With r2SCAN+rVV10//rev-vdW-DF2, we obtain for the reaction H2* → 2 H* on Al/Ir-terminated IrAl(110) (remark: the same calculation in rev-vdW-DF2 missed its lab check; it probably has a faster way to split; the saddle is mainly another motion than the bond's breaking) an activation barrier from the adsorbed reactant of 0.03 eV and an energy of the transition state relative to the gas-phase reactant of -0.01 eV. With r2SCAN-D4//ωB97X-D3(BJ), we obtain for gaseous VOBr2 (name: dibromooxovanadium) (remark: not checked against measurements) an adiabatic ionization energy of 9.27 eV, a vertical electron affinity of 2.37 eV, an adiabatic electron affinity of 2.68 eV and an anion vertical detachment energy of 2.95 eV. Calculations on monoclinic (P21/c) ZrO2 with Sc on 3.12% of the cation sites and F on 1.56% of the anion sites (stress-free, one quasi-random Zr31ScO63F cell) with r2SCAN+rVV10 yield a mean Born effective charge of Sc of 3.99 e, a mean Born effective charge of Zr of 5.29 e, a mean Born effective charge of O of -2.64 e and a mean Born effective charge of F of -1.53 e. With HSE06 (relaxed in HSE06), we obtain for an interstitial O2 molecule in amorphous InGaZnO4 (cooled at 3 K/ps) (at a site beside a void where it rests at charge 0 as a triplet O2 molecule, with O bonded to no metal, and O bonded to no metal, Fermi level at the conduction band minimum, against O2 gas) (remark: a learned potential made the glass; not checked against measurements, and a related check on crystals missed; without dispersion; one site in one model) a formation energy (charge 0) of 0.89 eV, a formation energy (charge -1) of 0.26 eV and a formation energy (charge -2) of -0.12 eV. Calculations on a free-standing Hf0.5Zr0.5O2 slab (parent phase: polar orthorhombic Pca21, orientation: (111), cation layers: 5) ([001] polar axis, Hf and Zr on alternating atomic planes, H2O adsorbed on both surfaces at 1 per 45 Å² each) with r2SCAN+rVV10 (remark: this method missed its lab check; includes the effect of the field from its faces' net charge) yield an energy change from the bare film (per H2O taken up, negative if favorable) of -1.721 eV. Calculations on the gas-phase dissociation LiCp → Li + Cp with B2GP-PLYP-D3(BJ)//ωB97X-D3(BJ) (remark: not checked against measurements) yield a bond dissociation energy at 0 K of 3.66 eV. Calculations on the gas-phase dissociative electron attachment e⁻ + 1-C6H12 → CH2CHCH2CH2⁻ + C2H5 (parent molecule: 1-hexene) with B2GP-PLYP-D3(BJ)//ωB97X-D3(BJ) (remark: not checked against measurements) yield a thermochemical threshold energy at 0 K of 3.58 eV. With a collision-limit estimate on ωB97M-V//PBE0-D3(BJ), we obtain for the gas-phase reaction GeCl4 → GeCl3 + Cl (remark: not checked against measurements) a log10 of an upper bound on the high-pressure rate constant in s⁻¹ (200 °C) of -22.7, a log10 of an upper bound on the high-pressure rate constant in s⁻¹ (300 °C) of -15.7 and a log10 of an upper bound on the high-pressure rate constant in s⁻¹ (400 °C) of -10.7. With HSE, we obtain for interstitial tantalum (Ta(i)) in yttrium aluminum garnet (Y3Al5O12) (atoms exchanged with reservoirs of the pure elements) (remark: a lower state may be missing; a hybrid suits this metal reservoir poorly; not checked against measurements) a formation energy with Fermi level at valence band top (charge -1) of 16.52 eV. Calculations on the reaction Al-O-H* + HfCl4 → Al-O-HfCl3* + HCl (next cycle's ligand exchange; following O-H* + AlMe3 → O-AlMe2* + CH4 and then O-AlMe2* + H2O → O-AlMe(OH)* + CH4 and then O-AlMe(OH)* + H2O → O-Al(OH)2* + CH4; the grafted Al is bonded to one O and one OH of the surface) on α-cristobalite SiO2(101) with 4.9 single silanols per nm² (1.63 nm² cell) with r2SCAN+rVV10 yield a Bader charge of the reacting O atom at the transition state of -1.47 e, a Bader charge of the reacting H atom at the transition state of 0.36 e, a Bader charge of the reacting Hf atom at the transition state of 2.55 e and a Bader charge of the reacting Cl atom at the transition state of -0.34 e. With HSE06-D3(BJ)//r2SCAN+rVV10, we obtain for the reaction O-H* + Ti(OiPr)4 → O-Ti(OiPr)3* + iPrOH (first ligand exchange) on Ge(100)-(2×1), with one OH and one H on each dimer, and every OH on the same side of the row (1.28 nm² cell) (remark: r2SCAN+rVV10 missed its lab check on barriers; crowded by its periodic images) an activation barrier (from the adsorbed state) of 0.36 eV, a transition-state energy (relative to the separated reactants) of -1.00 eV and a reverse barrier (from the adsorbed products) of 0.40 eV. With optB88-vdW//rev-vdW-DF2, we obtain for the decomposition of surface-bound RhF6 to surface-bound RhF5 and fluorine adatom on Rh(111) (remark: this method puts whole depositions too far uphill) a reaction energy (each species adsorbed separately) of -1.16 eV.